First-principles data

According to LDA, Ni5BiTe2 (No. 139) has a volume of 16.5 Å³/atom.

According to GGA-PBEsol, InAl2PAs2 (No. 156) ([0001] axis strained uniaxially by +1%) has a calculated smallest direct gap of 0.830 eV.